Simulation summary

Crystal	Symmetry	System	Functional	Remark	Result
PtAl2	Fm-3m	freestanding nanowire (growth direction [110], diameter 0.46 nm), 4-atom Al3Pt repeat unit	DFT-r2SCAN	another spin state competes	density of states at the Fermi level 0.830 states/(eV atom)
Ir	Fm-3m	As randomly substituted for Ir, concentration of 2.9 per 100 host sites	r²SCAN on PBEsol geometries	-	density of states at the Fermi level 0.86 states/(eV atom)
Ta	Im-3m	F atoms randomly occupying interstitial sites, concentration of 6.0 per 100 host sites	LDA on PBEsol geometries	-	density of states at the Fermi level 1.0 states/(eV atom)
Ru2Al3	I4/mmm	freestanding nanowire (growth direction [110], diameter 0.77 nm), 15-atom Al9Ru6 repeat unit	RPBE on rescaled r²SCAN geometries	-	density of states at the Fermi level 0.489 states/(eV atom)
OsSi	Pm-3m	freestanding nanowire (growth direction [111], diameter 0.44 nm), 6-atom Os3Si3 repeat unit	DFT-r2SCAN	magnetic here, unlike the bulk, perhaps spuriously	density of states at the Fermi level 0.490 states/(eV atom)
NiAl	Pm-3m	randomly placed Zn atoms on Al sites, 11.8 per 100 lattice sites, or 24% of the Al sites	r²SCAN on PBEsol geometries	-	density of states at the Fermi level 0.47 states/(eV atom)
Al3Sc	Pm-3m	Zn randomly substituted for Al, c = 5.8/100 per lattice site, or 8% relative to Al sites only	r²SCAN on PBEsol geometries	-	density of states at the Fermi level 0.30 states/(eV atom)
NbP	I41md	suspended (112)-oriented film, 1.09 nm in thickness,, asymmetric slab of 10 atomic layers, ordered F adlayer (3.4 atoms/nm²) on the Nb-terminated top surface	PBEsol on rescaled r²SCAN geometries	functionals differ widely on its moments	density of states at the Fermi energy per conductor atom 0.475 states/(eV atom)
CuAl2	I4/mcm	Co randomly substituted for Cu, c = 11.9/100 per lattice site, or 36% relative to Cu sites only	r²SCAN on PBEsol geometries	-	density of states at the Fermi level 0.40 states/(eV atom)
TiSi2	Fddd	suspended (111)-oriented film, 0.87 nm in thickness,, a the shortest and c the longest lattice parameter, 14-atomic-layer film, Si-terminated top and bottom by a cut 0.28 Å above the next Si layer, N coverage of 4.4 atoms/nm² as an ordered layer on the top face	RPBE on rescaled r²SCAN geometries	-	density of states at the Fermi energy per conductor atom 0.526 states/(eV atom)
Re	P63/mmc	freestanding nanowire (growth direction [0001], diameter 0.65 nm), 10 atoms/cell	DFT-r2SCAN	-	density of states at the Fermi level 0.760 states/(eV atom)
Mo3Si	Pm-3n	O atoms randomly occupying interstitial sites, concentration of 12.0 per 100 host sites	DFT-PBEsol	the interstitials may not be on their most stable site	density of states at the Fermi level 0.53 states/(eV atom)